Calculated properties

We ran HSE12 on ordered Sn<sub>0.5</sub>Ge<sub>0.5</sub>Se [Cm] and found that its theoretical maximum bandgap in the neighbourhood of the Fermi energy is 0.508 eV and its theoretical highest occupied to lowest unoccupied eigenvalue gap is 0.508 eV.
When beta1-UK<sub>2</sub>F<sub>6</sub> is calculated with DFT-r2SCAN, the net spin moment is 0.22 μB per atom.
We ran EV93 on the (11-20) surface of AcScTeO6 [P312] (8.0 Å film) and found that its ionization energy is 6.07 eV.
We ran DFT-PBEsol on YMoN<sub>3</sub> [Ama2] and found that its aggregate shear-wave velocity V<sub>S</sub> is 3.440 km/s and its Debye characteristic temperature from elastic data is 470.8 K.
We ran DFT-PBEsol on a (001) film of Sc2NiAl4Si2 (about 9 Å thick (on the ordered crystal's own axes), with Mg for the outermost Sc) (remark: doubtful) and found that its work function φ is 3.31 eV.
We ran DFT-PBEsol on a (10-10) film of Hf<sub>2</sub>AlB<sub>6</sub> (~9 Å slab cut parallel to {11-20} of the hexagonal parent structure, with Nb occupying the outermost Hf sites) and found that its density of states within about 0.2 eV of the Fermi energy is 0.324 states/eV per atom.
When a substitutional As impurity at the N site (site 3 of 5) in Hf<sub>3</sub>Zr<sub>3</sub>CN<sub>5</sub> [Pmm2] (1/10 substitution) is calculated with DFT-r2SCAN, the lattice parameter a is 3.288 Å, the b-axis length is 4.654 Å, the length of lattice vector c is 9.943 Å, the ⟨d⟩ from the doped site to its 6 NNs is 2.529 Å and the change in average atomic volume is 5.787 %.
When a neutral Ti vacancy (12-fold site) in Ti6Ga2C [P4/mmm] (36-atom cell) is calculated with r²SCAN+D3(BJ)-ATM, the density of states within about 0.4 eV of the Fermi energy is 0.895 states/eV per atom.
When Br substituting for As in NiAs-type AlAs [P63/mmc] (1 in 24) is calculated with DFT-PBEsol, the lattice parameter a is 3.741 Å, the length of lattice vector c is 6.000 Å, the ⟨d⟩ from the doped site to its 6 NNs is 2.799 Å and the change in average atomic volume is 1.027 %.
When Pd<sub>7</sub>Ni<sub>5</sub> [C2/m] is calculated with DFT-PBEsol, the net spin moment is 0.50 μB per atom.
We ran DFT-r2SCAN on a substitutional Sb impurity at the Sn site (4-fold site) in MgIr<sub>2</sub>Sn<sub>2</sub> [P2/c] (1/12 substitution) and found that its density of states within about 0.4 eV of the Fermi energy is 0.385 states/eV per atom.
When a (100)-oriented surface of Sc<sub>4</sub>SbTe<sub>3</sub> [I4/mmm] (11.6 Å thick film) is calculated with DFT-r2SCAN, the work function φ is 3.47 eV.